* O3SiSr in P-1, no. 2, 600 K: r²SCAN a-axis κph within one 100 nm crystallite 1.2 W/m·K, b-axis κph within one 100 nm crystallite 1.3 W/m·K, single-grain lattice thermal conductivity κl (c axis, 100 nm grain) 1.2 W/m·K
* As2Ba2Mg2O in P63/mmc, no. 194, 600 K: r²SCAN+rVV10 a-axis κph within one 100 nm crystallite 1.6 W/m·K, b-axis κph within one 100 nm crystallite 1.6 W/m·K, single-grain lattice thermal conductivity κl (c axis, 100 nm grain) 1.2 W/m·K
* anatase HfO2 in I41/amd, at 600 K: r²SCAN a-axis κph within one 100 nm crystallite 7.3 W/m·K, b-axis κph within one 100 nm crystallite 7.3 W/m·K, single-grain lattice thermal conductivity κl (c axis, 100 nm grain) 3.2 W/m·K
* La4O4SSe2 in Amm2, no. 38, 600 K: r²SCAN a-axis κph within one 100 nm crystallite 2.0 W/m·K, b-axis κph within one 100 nm crystallite 2.5 W/m·K, single-grain lattice thermal conductivity κl (c axis, 100 nm grain) 0.84 W/m·K
* Ca2Nb2O7 in P21, at 600 K: r²SCAN a-axis κph within one 100 nm crystallite 2.1 W/m·K, b-axis κph within one 100 nm crystallite 1.6 W/m·K, single-grain lattice thermal conductivity κl (c axis, 100 nm grain) 1.2 W/m·K
* LiErP4O12 in C2/c, at 300 K: r²SCAN a-axis κph within one 100 nm crystallite 2.1 W/m·K, b-axis κph within one 100 nm crystallite 2.0 W/m·K, single-grain lattice thermal conductivity κl (c axis, 100 nm grain) 1.8 W/m·K
* ScGaAl2O6 (scandium gallium aluminum oxide) in C2/c, no. 15, 300 K: r²SCAN a-axis κph within one 100 nm crystallite 4.5 W/m·K, b-axis κph within one 100 nm crystallite 4.4 W/m·K, single-grain lattice thermal conductivity κl (c axis, 100 nm grain) 7.1 W/m·K
* Ba2HI2F in P-4m2, at 600 K: r²SCAN+rVV10 a-axis κph within one 100 nm crystallite 1.1 W/m·K, b-axis κph within one 100 nm crystallite 1.1 W/m·K, single-grain lattice thermal conductivity κl (c axis, 100 nm grain) 0.63 W/m·K